DFT results

1. 4H-SiC [P63mc], vacancy of Si next to interstitial F, 4H polytype, charge -2, spin 1/2, on the quasi-cubic site of Si, about Cs symmetry, nucleus: C with 4 Si at 1.86 to 1.90 Å, 2.86 Å from the atom with the most spin, mean of 2 alike: r2SCAN on HSE06 geometries (remark: in a test radical the isotropic part was over 25% off the all-electron value) carbon-13 contact hyperfine coupling 18.0 MHz, ¹³C anisotropic hyperfine parameter b (A∥ = a + 2b) 4.04 MHz
2. alpha-cristobalite SiO$_2$ (101) surface, single silanol coverage 4.9 /nm², reaction O-SiH(NMe2)2* + O3 → O-SiH(NMe2)(NMeCH2-OOOH)* (oxidant's insertion; following O-H* + SiH(NMe2)3 → O-SiH(NMe2)2* + HNMe2; the grafted Si is bonded to one O of the surface), A = 1.63 nm² per surface cell: RPBE//r2SCAN+rVV10 (remark: not checked against measurements; a higher saddle may lie on the way; one determinant describes ozone poorly; the saddle covers only a later part of the step; the saddle may be that of another motion) barrier height with respect to the start of the path 0.13 eV, apparent barrier referenced to separated reactants -0.54 eV, reverse barrier 0.81 eV, overall reaction barrier, maximum energy rise from any state to a subsequent state 0.13 eV
3. gas-phase dissociative electron attachment e⁻ + SiMe3(SMe) → SiMe2(SMe)⁻ + CH3: r2SCAN-D4//ωB97X-D3(BJ) (remark: not checked against measurements) thermochemical threshold E$_{th}$(0 K) 2.41 eV
4. bare amorphous Al2O3, reaction aniline → NHPh* + H* (by N-H scission), 1.11 nm² cell, gas at 10 Pa: transition-state theory on optB88-vdW//r2SCAN+rVV10 (remark: r2SCAN+rVV10 missed its lab check on sticking probabilities; one patch of a glass that a learned potential made; the product can fall back, so it assumes a further step that takes 1 s) log10 of the net turnover frequency in s⁻¹ at 150 °C, neglecting competing reactions -0.2, log10 of the net turnover frequency in s⁻¹ at 250 °C, neglecting competing reactions -0.1, log10 of the net turnover frequency in s⁻¹ at 350 °C, neglecting competing reactions -0.3, log10 of the net turnover frequency in s⁻¹ at 450 °C, neglecting competing reactions -1.9
5. Si(111), with one CH3 on each top Si atom, recoil ejection of Si from the surface, kick along the outward normal to the Si atom, which has 4 Si-Si bonds to the surface and lies 3.09 Å below the highest atom, 1.15 nm² cell at 0 K: RPBE on r2SCAN geometries (remark: the same calculation in r2SCAN missed its lab check on differences between elements' cohesive energies) E$_{removal}$ (neutral Si to infinite separation, unrelaxed) 8.33 eV
6. gas-phase bond fission of RuOCl3 yielding RuCl3 + O: B2GP-PLYP-D3(BJ)//ωB97X-D3(BJ) (remark: not checked against measurements) BDE at 0 K 4.58 eV
7. amorphous 2:1:2 indium-gallium-zinc oxide, O atom (neighbours Zn at 1.95 Å (which has 4 O), In at 2.07 Å (6 O), In at 2.12 Å (5 O); 2.42 Å from the defect) at an O vacancy holding two H (charge +1; as two H on metals; the missing O was bonded to 3 In and 1 Zn; nearest metals In at 2.0 Å, Zn at 2.1 Å, In at 2.3 Å, In at 2.5 Å and Zn at 3.6 Å): LAK on r2SCAN geometries (remark: a learned potential made the glass; the structure isn't a minimum in HSE06; this form is never the stable one in HSE06) A$_{iso}$(¹⁷O) -30.2 MHz, ¹⁷O hyperfine principal value (smallest in magnitude) -9.0 MHz, oxygen-17 principal hyperfine parameter A of intermediate magnitude -9.4 MHz, largest-magnitude ¹⁷O A-tensor principal component -72.2 MHz
8. gaseous GaMe2(NEt2), name: (diethylamido)dimethylgallium: ωB97M-V//ωB97X-D3(BJ) (remark: the ion is at best metastable) contribution of gallium 4p atomic orbitals to the molecular orbital holding the excess electron in the relaxed anion 45 %, contribution of gallium 4s atomic orbitals to the molecular orbital holding the excess electron in the relaxed anion 16 %, contribution of carbon 2p atomic orbitals to the molecular orbital holding the excess electron in the relaxed anion 8 %, contribution of nitrogen 2p atomic orbitals to the molecular orbital holding the excess electron in the relaxed anion 8 %, contribution of hydrogen 1s atomic orbitals to the molecular orbital holding the excess electron in the relaxed anion 7 %, contribution of carbon 2s atomic orbitals to the molecular orbital holding the excess electron in the relaxed anion 4 %
9. MoO$_2$Br$_2$ on Mo(321): r2SCAN+rVV10//rev-vdW-DF2 (remark: the same calculation in rev-vdW-DF2 missed its lab check; some starts fell apart, so it may be short-lived) E$_{ad}$ (negative = bound) -7.16 eV, formation energy referenced to solid Mo and gas-phase HBr, H$_2$O and H$_2$ -7.62 eV
10. the reaction CH3CH2CH2* → CH3CHCH2* + H* on Mo/N-terminated β-Mo2N(001): harmonic transition-state theory on optB88-vdW//rev-vdW-DF2 (remark: the same calculation in rev-vdW-DF2 missed its lab check on barriers) log₁₀ of the forward rate constant k$_f$ (s⁻¹) at 200 °C 9.5, log₁₀ of the forward rate constant k$_f$ (s⁻¹) at 300 °C 10.0, log₁₀ of the forward rate constant k$_f$ (s⁻¹) at 400 °C 10.5, base-10 logarithm of the per-site reverse rate constant in s⁻¹ at 300 °C and unit coverages 6.7
11. the reaction CH3NCCH2* → CH3NCCH* + H* on Ru(10-11): harmonic transition-state theory on optB88-vdW//rev-vdW-DF2 (remark: the same calculation in rev-vdW-DF2 missed its lab check on barriers) log₁₀ of the forward rate constant k$_f$ (s⁻¹) at 200 °C 8.6, log₁₀ of the forward rate constant k$_f$ (s⁻¹) at 300 °C 9.4, log₁₀ of the forward rate constant k$_f$ (s⁻¹) at 400 °C 10.0, base-10 logarithm of the per-site reverse rate constant in s⁻¹ at 300 °C and unit coverages 6.5, log10 of the reactive sticking coefficient at 300 °C 0.0
12. added Re atom in a-TiN, geometry-optimized from the largest cavities, site average: r²SCAN (remark: a learned potential made the glass) net Bader charge on Re in the relaxed resting position 0.36 e, Bader volume of Re at rest 16.7 Å3, local magnetic moment of Re in the relaxed position 0.0 Bohr magnetons, shortest interatomic distance from Re after relaxation 2.02 Å
13. a single Mo adatom on Ir(111) under 3% of biaxial compression: r2SCAN+rVV10 d(ad–Ir), shortest, most stable site 2.35 Å, adsorption height at the most stable site, measured from the clean surface's topmost atom 1.86 Å, Bader charge at the most stable site 0.83 e, size of the adatom's Hirshfeld spin moment at its lowest-energy binding site 0.00 Bohr magnetons, E$_{hcp}$ − E$_{fcc}$ -0.100 eV
14. splitting of SiH$_3$SiH$_2$SiH$_2$* into SiH$_3$SiH$_2$* and SiH$_2$* on the scandium/silicon-terminated (010) face of ScSi (c the shortest axis, b the longest): optB88-vdW//rev-vdW-DF2 (remark: not checked against measurements; the program warned about an electronic state) reaction energy E$_{rxn}$, non-interacting separate adsorbates -0.43 eV
15. the gas-phase dissociation BMe2(OAc) → BMe(OAc) + CH3: r2SCAN-D4//ωB97X-D3(BJ) (remark: not checked against measurements) BDE at 0 K 3.22 eV
16. amorphous form of InGaZnO$_4$, Zn atom (bonded to 5 O; 3.51 Å from the defect) at an O vacancy (charge +2; the missing O was bonded to 1 In, 2 Ga and 1 Zn; nearest metals Ga at 2.3 Å, In at 2.4 Å, Ga at 2.5 Å, Ga at 2.8 Å and Zn at 2.9 Å): r²SCAN (remark: such values missed their lab check; a learned potential made the glass; the sign means little, as η is near 1) ⁶⁷Zn quadrupole coupling constant (C_Q) 19.7 MHz, electric-field-gradient (EFG) asymmetry η 0.90
17. alpha-GaN, Co replacing Ga ($\mathrm{Co_{Ga}}$), total spin moment of 5 μB in the +1 charge state and 4 μB in the 0 charge state: HSE (0/+1) thermodynamic transition level above the valence band edge 0.09 eV, donor ionization energy (0/+1) 3.13 eV
18. Ge-Si bond breaking by HF$_2$⁻(aq) in SiGe modeled as a Ge(SiH$_3$)(OH)$_2$-SiH$_3$ cluster, 1 further explicit water, etchant at 1 mol/L, associative path: r2SCAN-D4/SMD//B3LYP-D4 (remark: this method missed its lab check; rough, as its top isn't a saddle; with so few waters the separated reactants lie too high, so the etchant seems too reactive; ωB97M-V's barriers for Ge and SiGe are far above those from measured etch rates) Gibbs energy of activation at 25 °C taken as the largest increase from the reactants or any preceding minimum 127.1 kJ mol⁻¹, per-bond log10 TST rate (rate in s⁻¹) for 1 M etchant at T = 25 °C -9.5
19. F interstitial in amorphous In-Ga-O (In:Ga = 2:1), mean across sites, E$_F$ at CBM, reservoir ½F$_2$: HSE (remark: a learned potential made the glass; not checked against measurements) E$_f$ (q = -1) -2.76 eV
20. amorphous 3:1:2 indium-gallium-zinc oxide, O atom (bonded to 2 In and 1 Zn; to 3 In and 1 Zn without the defect; 2.55 Å from the defect) at an O vacancy holding one H (charge +1; as H on metal; the missing O was bonded to 1 In, 1 Ga and 2 Zn; nearest metals Ga at 1.7 Å, In at 2.2 Å, Zn at 2.9 Å, Zn at 3.0 Å and Zn at 3.0 Å): LAK on r2SCAN geometries (remark: such values missed their lab check; a learned potential made the glass; includes a lasting rearrangement of the glass; the sign means little, as η is near 1) ¹⁷O C_Q 4.28 MHz
21. w-AlN, N interstitial ($\mathrm{N_{i}}$), charge -2, spin 1/2, about Cs symmetry, nucleus: Al with 5 N at 1.90 to 1.99 Å, 1.9 Å from the atom with the most spin, mean of 2 alike: PBEsol on HSE06 geometries (remark: this charge is never the stable one) aluminum-27 nuclear quadrupole coupling eQV_zz/h 7.00 MHz, N↑ − N↓ in the atom's Voronoi cell 0.002 electrons
22. gaseous GeF4(NMe3), name: tetrafluoro(trimethylamine)germanium: ωB97M-V//ωB97X-D3(BJ) contribution of germanium 4s atomic orbitals to the molecular orbital holding the excess electron in the relaxed anion 37 %, contribution of fluorine 2p atomic orbitals to the molecular orbital holding the excess electron in the relaxed anion 29 %, contribution of germanium 4p atomic orbitals to the molecular orbital holding the excess electron in the relaxed anion 17 %, contribution of nitrogen 2p atomic orbitals to the molecular orbital holding the excess electron in the relaxed anion 6 %, fraction of the relaxed anion's excess-electron orbital outside the occupied free-atom shells 6 %, rms radius of the added electron's orbital at the anion equilibrium geometry 1.9 Å
23. β-Ca: r2SCAN + Boltzmann transport (remark: the lattice has imaginary phonons at 295 K in one or more functionals) intrinsic (phonon-limited) resistivity ρ at 673 K 19.0 μΩ cm
24. Gd-doped monoclinic ZrO$_2$ (P21/c) with Gd on 12.5% of cation sites and charge-compensating vacancies on 3.12% of O sites, σ = 0, single SQS configuration, Zr$_{28}$Gd$_4$O$_{62}$: r²SCAN (remark: not checked against measurements) orientationally averaged ε$_∞$ 4.71
25. TS1 for Ga–O cleavage by HCl in the Ga$_2$O$_3$ cluster model Ga(OH)$_2$(H$_2$O)-OGa(OH)$_2$(H$_2$O) in aqueous solution, 3 further explicit waters, etchant at 1 mol/L, its parts already together, a path on which the metal first binds the new group; at this point: Ga-Cl forms: ωB97M-V/SMD//B3LYP-D4 Ga-O WBO (bond to leaving group) 0.51, IAO atomic charge at the Ga centre 1.37 e, IAO charge q(O) of the leaving atom -0.82 e, Ga-Cl Wiberg bond order (forming bond) 0.18
26. amorphous HfO$_2$ film surface with an areal OH density of 6.7/nm², reaction Hf(NMe2)4 → HfC8H24N4(H)* (in which the surface's O-H bond parts, with what it took from the surface in brackets; Hf(NMe2)4 = tetrakis(dimethylamido)hafnium) at a full inhibitor layer of acetylacetone (enol) (bound by Hacac + OH* → C5H7O2* + H2O; 3.3 per nm²), A = 1.19 nm², P = 10 Pa: transition-state theory on optB88-vdW//r2SCAN+rVV10 (remark: not checked against measurements; one patch of a glass that a learned potential made; with estimated vibrations) Arrhenius activation energy E$_a$ with the adsorbed state as initial state, T = 250 °C 1.07 eV, log k (base 10, k in s⁻¹) for the surface reaction from the adsorbed state at 250 °C -1.5, lg(k$_{rev}$/s⁻¹), T = 250 °C 7.7, log10 of the forward rate per site in s⁻¹ at 250 °C, ignoring the reverse reaction -8.0
27. two-atom system of uncharged Se and Pb in free space, most stable electronic state found, E = 0 for the dissociated atoms: scalar-relativistic Hartree-Fock (remark: not checked against measurements; lacks spin-orbit coupling, which matters here) interaction energy at a separation of 1.8 Å 5.923 eV, interaction energy at a separation of 2 Å 0.582 eV, interaction energy at a separation of 2.2 Å -1.483 eV
28. splitting of the Si–O linkage of SiF$_3$-OSi(NH$_2$)$_3$ (a molecular model of silicon oxynitride) by the OH⁻ anion in aqueous media, 3 additional explicit H₂O, etchant at 1 mol L⁻¹, associative reaction path: ωB97M-V/SMD//B3LYP-D4 (remark: this method missed its lab check) electronic energy of the fourth saddle point (hydrogen transfer) measured from the separated-reactant limit -118.4 kJ mol⁻¹, IM4 adduct electronic energy relative to the sum of the isolated reactant energies -138.9 kJ mol⁻¹, ΔE$_{elec}$(separated reactants → TS5, Si–O bond breaking) -103.3 kJ mol⁻¹, relative electronic energy of the product complex (separated reactants set to zero) -152.8 kJ mol⁻¹
29. solution-phase oxidation by HO$_2$⁻ of the Si–Si linkage in Si(SiH$_3$)$_2$(OH)–SiH$_3$ (a cluster mimicking silicon, with water as solvent), 2 more waters included explicitly, 1 mol dm⁻³ etchant, oxidation proceeds stepwise: DLPNO-CCSD(T)/CBS//B3LYP-D4 plus ωB97M-V/SMD solvation (remark: this method missed its lab check; the change with temperature is unreliable) per-bond log10 TST rate (rate in s⁻¹) for 1 M etchant at T = 80 °C 8.0
30. Heusler LuPd$_2$In, r2SCAN-relaxed structure: LAK + Boltzmann transport with a constant relaxation time (remark: the same calculation in r2SCAN missed its lab check on Hall coefficients for a constant mean free path; the mean Hall coefficient's sign depends on the scattering that is assumed) ordinary Hall effect (OHE) coefficient at 295 K (weak field, negative for electrons) 0.053 ×10⁻¹⁰ m³/C
31. aqueous species Cu(NH$_2$OH)(OH)(H$_2$O)$_3$⁺, square pyramidal, doublet, ligand bound by 1 amine N, protonated at O on N; ligand, in any protonation state: hydroxylamine: B3LYP-D4/C-PCM with no outer waters oxygen–hydrogen bond length for the most positive hydrogen 0.972 Å, E$_{ZPE}$ 338.6 kJ mol⁻¹, coordination number of copper 5
32. fluorinated rutile GeO2(110), with 5.6 terminal F and 5.6 bridging F per nm², band of the skeletal bend at Ge bonded to two F and four O (mixed with the symmetric Ge-F stretch of F bonded to two Ge; 3 modes per cell), in-plane cell area of 1.1 nm²: rev-vdW-DF2 (remark: such values missed their lab check in r2SCAN+rVV10) harmonic freq. (intensity-weighted avg.) 515 cm⁻¹